Compound & Space group & System & Method & Remark & Result \\
\hline
trigonal ZrNi$_2$P$_2$ & P$\bar{3}$m1, No. 164 & - & PET-OMAD-S (machine-learned potential) & - & bulk modulus K 163 GPa \\
hexagonal KGaSn & P6$_3$/mmc, No. 194 & - & HSE06 & - & formation energy -0.22 eV atom⁻¹ \\
Ga5N3Sb2 & R3m & - & r2SCAN & - & average volume per atom 17.0 Å³ per atom \\
orthorhombic Rh$_2$Pt & Immm, No. 71 & - & HSE06 & - & lowest optical phonon frequency at Γ (imaginary shown as negative) 128.9 cm⁻¹ \\
tetragonal NbSiAs & P4/nmm, No. 129 & - & BLYP & - & electronic DOS in a window of about ±0.2 eV centered on the Fermi energy 0.240 states/eV per atom \\
Cs2PuBr5Cl & Cm & - & HSE06+SOC & - & calculated energy band gap 2.33 eV \\
rhombohedral K$_3$Ag$_3$Sb$_2$ & R$\bar{3}$m, No. 166 & - & r2SCAN & - & lowest optical phonon frequency at Γ (imaginary shown as negative) 52.59 cm⁻¹; direction-averaged optical dielectric constant 7.768; n$_{avg}$ (long-wavelength limit, mean over directions) 2.787 \\
In2Ga3As5 & I-4m2 & - & PBEsol & - & average volume per atom 24.8 Å³ per atom \\
rhombohedral PtNi$_3$O$_6$ & R3, No. 146 & ε$_{biax}$ = +1% in the (0001) plane & AM05 & - & magnetic moment 0.00 Bohr magnetons per atom \\
AuCu2Zn & Pmmm & - & PET-MAD-S 1.6 (machine-learned potential) & without LO-TO splitting & highest-frequency Γ mode without LO–TO splitting 201 cm⁻¹ \\
tetragonal Rb$_2$SBr$_4$ & I4/mmm, No. 139 & - & r²SCAN+SOC & - & average volume per atom 37.8 Å³ per atom \\
rhombohedral TiSnPtS$_6$ & R3, No. 146 & - & rVV10 & - & average volume per atom 21.4 Å³ per atom \\
hexagonal KLuO$_2$ & P6$_3$/mmc, No. 194 & - & SevenNet-l3i5 (machine-learned potential) & - & average volume per atom 15.5 Å³ per atom \\
PbZn3Te2Se2 & Cmm2 & - & PET-OMat-S (machine-learned potential) & - & Debye temperature from elastic constants 172.3 K \\
monoclinic Ga$_3$AlN$_3$As & Pm, No. 6 & - & SevenNet-0 (machine-learned potential) & - & average volume per atom 14.1 Å³ per atom \\
trigonal AlPSnS & P3m1, No. 156 & - & PET-OMat-S+D3(BJ) (machine-learned potential) & - & bulk modulus K 35 GPa \\